DFT results

PBE0 gives orthorhombic CdMnTe₂ (Pmm2) (remark: not the ground state) a volume of 34 Å^3/atom.
TPSS gives cubic ordered Hf₀.₅Zr₀.₅Re₂ (F4̄3m) a volume of 17 Å^3/atom.